Simulation summary

ZrHfO$_{4}$ in P2$_{1}$, No. 4, Bi incorporated on the Zr sublattice (Bi$_{Zr}$), an ordered alloy / r2SCAN / Bi–O nearest-neighbour bond length for charge +1 2.08 Å / Bi displacement from the ideal lattice site, charge state +1 0.05 Å
GaInZnO$_{4}$ in R3m, No. 160, Bi incorporated on the In sublattice (Bi$_{In}$) / DD-RSH-CAM / Bi–O nearest-neighbour bond length for charge +2 2.09 Å / Bi displacement from the ideal lattice site, charge state +2 0.02 Å / Bi–O nearest-neighbour bond length for charge 0 2.32 Å / Bi displacement from the ideal lattice site, charge state 0 0.01 Å